{"formula": "LiAgAl2S4", "sg": "I-4", "case": "neutral Al vacancy (site 2 of 2), 32-atom cell, from the pure elements", "xc": "hybrid DFT (HSE06)", "remark": "doubtful: it includes the strain energy of another functional's geometry", "defect formation energy [eV]": 8.0}
{"formula": "KS", "sg": "P-62m", "case": "N substituting for S (site 1 of 2), 1 in 18", "xc": "DFT-PBEsol", "substitution energy [eV]": 3.3}
{"formula": "WZrPdSe6", "case": "neutral antisite tungsten on the selenium sublattice (site 3 of 6) in a sheet, 27-atom supercell", "xc": "DFT (LDA)", "D(E) averaged from about 0.4 eV below to about 0.4 eV above EF [states/eV per atom]": 0.338}
{"formula": "Au2SnF8", "sg": "P-1", "xc": "SevenNet-l3i5+D3(BJ) (machine-learned potential)", "B0 [GPa]": 21}
{"formula": "Sr5Ge2Sb", "sg": "Fmmm", "case": "neutral Sb vacancy, 32-atom cell, from the pure elements", "xc": "PET-OMat-S (machine-learned potential)", "defect formation energy [eV]": 3.4}
{"formula": "PdRhLaP2", "case": "(100)-oriented slab, thickness ≈ 8 Å, indices referred to the ordered cell", "xc": "vdW-DF3-opt2", "computed energy band gap [eV]": 0.0}
{"formula": "Be2AsN3", "sg": "Cmc2_1", "xc": "DFT-PBEsol", "heat of formation [eV/atom]": -0.6}
{"formula": "Al4Si2SeS", "sg": "I-4", "xc": "DFT (LDA)", "heat of formation [eV/atom]": -0.3}
{"formula": "fluorite PuO2", "case": "neutral vacant oxygen site, 24-atom supercell", "xc": "TM", "total magnetization of the cell [Bohr magnetons]": 34, "largest local magnetic moment (spin contribution) [Bohr magnetons]": 4.356}
{"formula": "(100) ordered In0.2Ga0.8As0.2Sb0.8 surface", "sg": "Imm2", "case": "thickness t = 8.7 Å", "xc": "HISS+SOC", "computed energy band gap [eV]": 1.4}
{"formula": "GeSi7C7Sn", "sg": "Pmm2", "case": "neutral native carbon interstitial, 32-atom supercell", "xc": "BLYP", "D(E) averaged from about 0.4 eV below to about 0.4 eV above EF [states/eV per atom]": 0.197}
{"formula": "HfSe3", "sg": "P21/m", "case": "Au substituting for Hf, 1 in 8", "xc": "MS0", "D(E) averaged from about 0.4 eV below to about 0.4 eV above EF [states/eV per atom]": 0.199}
{"formula": "CdI2-type NiO2", "case": "beryllium replacing nickel, 1 in every 9 substituted", "xc": "r2SCAN+rVV10", "total magnetization of the cell [Bohr magnetons]": 2, "largest local magnetic moment (spin contribution) [Bohr magnetons]": 0.287}
{"formula": "(100) Ag2MgGeO4 surface", "sg": "I-4", "case": "thickness t = 7.5 Å", "xc": "DFT-PBEsol", "electron affinity (EA) [eV]": 5.3}
{"formula": "(110) AmP surface", "sg": "Fm-3m", "case": "thickness t = 10.0 Å", "xc": "HSEsol", "D(E) averaged from about 0.2 eV below to about 0.2 eV above EF [states/eV per atom]": 0.299, "spin polarisation of the electronic states near the Fermi level [%]": 90.18, "largest local magnetic moment (spin contribution) [Bohr magnetons]": 5.948}
{"formula": "Ni5Ta2", "sg": "Ibam", "xc": "DFT (r2SCAN)", "length of lattice vector a [angstrom]": 6.356, "cell parameter along the b axis [angstrom]": 10.93, "c-axis lattice parameter [angstrom]": 5.015, "density ρ [g/cm3]": 12.49, "average nearest-neighbor distance ⟨dNN⟩ [angstrom]": 2.437, "shortest nearest-neighbor distance [angstrom]": 2.390}
{"formula": "(100) Rb4FrH5 surface", "sg": "Immm", "case": "thickness t = 4.2 Å", "xc": "hybrid DFT (HSE06)", "extent of the slab's atomic coordinates along the surface normal [angstrom]": 2.328, "shortest nearest-neighbor distance [angstrom]": 2.697}
{"formula": "CuPt3Y2Ge4", "sg": "P-4m2", "case": "neutral vacant yttrium site, supercell size: 30 atoms, reference: pure elements", "xc": "mBEEF", "remark": "doubtful: it includes the strain energy of another functional's geometry", "defect formation energy [eV]": 4.4}
{"formula": "(001) PdSbF6 surface", "sg": "Fm-3m", "case": "thickness t = 12.5 Å", "xc": "MGGAC", "D(E) averaged from about 0.2 eV below to about 0.2 eV above EF [states/eV per atom]": 0.670}
{"formula": "Pt3RhBa8", "sg": "R-3m", "case": "neutral oxygen interstitial, 24-atom supercell", "xc": "DFT (r2SCAN)", "maximum change in position of a host atom [angstrom]": 0.534}
{"formula": "TiNbWRu", "sg": "Pmmm", "xc": "HSEsol", "D(E) averaged from about 0.4 eV below to about 0.4 eV above EF [states/eV per atom]": 0.506}
{"formula": "La3LuAl4O12", "sg": "Im-3m", "xc": "HISS", "remark": "doubtful: it includes the strain energy of another functional's geometry", "alloy formation enthalpy from the Pm-3m parent compounds LaAlO3 and LuAlO3 [meV per atom]": 6.613}
{"formula": "Ta2VTiHfC5", "sg": "Pm", "xc": "DFT (r2SCAN)", "density ρ [g/cm3]": 10.77, "average nearest-neighbor distance ⟨dNN⟩ [angstrom]": 2.170, "length of lattice vector a [angstrom]": 5.426, "cell parameter along the b axis [angstrom]": 3.131, "c-axis lattice parameter [angstrom]": 12.83, "∠(a, c) of the conventional cell [deg]": 98.14}
{"formula": "CuAg5Sc6", "sg": "Immm", "case": "neutral vacant scandium site (next to 7 Ag, 1 Cu and 6 Sc), supercell size: 24 atoms, reference: pure elements", "xc": "DFT (r2SCAN)", "defect formation energy [eV]": 1.8}